PtPd2Fe (space group P4/mmm) was studied in DFT-r2SCAN, where its absorption of a small sphere in water (400 to 700 nm) equals 11 μm²/μm³ and its absorption of a small sphere in water (700 to 1350 nm) equals 3.5 μm²/μm³.
W8CuY5O32 (space group C2) was studied in r2SCAN shifted to the HSE06 gap, where its refractive index at 589 nm (at 44° from a) equals 2.27, its refractive index at 589 nm (along b) equals 2.28 and its refractive index at 589 nm (at 23° from c) equals 2.41.
Within r2SCAN+U, RuPtCoO6 (space group P-31c) is found to have an elastic constant (C11) of 270 GPa, an elastic constant (C12) of 118 GPa, an elastic constant (C13) of 100 GPa, an elastic constant (C33) of 169 GPa, an elastic constant (C44) of 72.1 GPa and an elastic constant (C15) of -28.2 GPa.
Within r2SCAN+U, WFeLaO6 (space group Pc) is found to have a nearest neighbours (W–O) of 1.89 Å, a nearest neighbours (Fe–O) of 1.99 Å and a nearest neighbours (La–O) of 2.41 Å.
Within DFT-r2SCAN, InIrSm (space group P-62m) (remark: metallic, and in good metals electrons carry most of the heat) is found to have a bulk over shear modulus of 3.07, a longitudinal sound speed of 3.78 km/s, a transverse sound speed of 1.80 km/s, a mean sound speed of 2.03 km/s, a Debye temperature of 216 K and a minimum lattice thermal conductivity of 0.52 W/(m K).
CrGaF6 (space group R-3) was studied in r2SCAN+U, where its effective density of valence states at 300 K equals 5.3e+20 per cm³, its distance to the next valence band of its spin equals 0.06 eV and its distance to the valence top of the other spin equals 2.14 eV.
Au3(AsF6)2F6 (space group P21/c) was studied in r2SCAN+rVV10, where its mean Bader charge (Au) equals 1.50 e, its mean Bader charge (As) equals 3.25 e and its mean Bader charge (F) equals -0.61 e.
Within DFT-HSE06, Cd3CsBr7 (space group C2/m) is found to have a calculated least direct gap of 3.03 eV and a calculated band gap with spin-orbit coupling of 2.99 eV.
When CdTe (F-43m) is measured, the electron mass is 0.11 m_e (298 K). When CdTe (zincblende, F-43m) is measured, the electron mass is 0.1 m_e. cadmium(II) telluride (space group Pbca) was studied in r2SCAN+rVV10, where its electron mass (along c) equals 0.12 m_e, its electron mass (along a) equals 0.14 m_e and its electron mass (along b) equals 0.14 m_e.
Within DFT-r2SCAN, Zr3Ga5 (space group Cmcm) is found to have a states at the Fermi level per eV per atom of its element (Zr 4d) of 0.63, a states at the Fermi level per eV per atom of its element (Ga 4s) of 0.013 and a states at the Fermi level per eV per atom of its element (Ga 4p) of 0.14.
K3Hg2Cl7 (space group I4/mmm) was studied in DFT-r2SCAN, where its r2SCAN gap without the coupling equals 1.04 eV.
Within DFT-HSE06, SnON (space group C2/m) is found to have a calculated band gap of 2.99 eV.
Ga2Co3CrV2 (space group Pn-3m) was studied in DFT-r2SCAN, where its mean Bader charge (V) equals 0.93 e, its mean Bader charge (Cr) equals 0.22 e, its mean Bader charge (Co) equals -0.61 e and its mean Bader charge (Ga) equals -0.13 e.
Within r2SCAN+rVV10, NiS6Br2 (space group P-1) is found to have an electron density of states mass of 3.0 m_e, an effective density of conduction states at 300 K of 1.3e+20 per cm³, a distance to the next conduction band of 1.05 eV, a hole mass of 3.3 m_e, a hole density of states mass of 7.8 m_e and an effective density of valence states at 300 K of 5.5e+20 per cm³.
Within DFT-r2SCAN, Bi2La4O9 (space group P1) is found to have an electron mass (at 21° from [1−10]) of 1.1 m_e, an electron mass (at 19° from [11−1]) of 1.4 m_e and an electron mass (at 10° from [011]) of 4.2 m_e.
Within DFT-r2SCAN, GaMg2Ba (space group Cmcm) is found to have a formation energy of -0.27 eV/atom.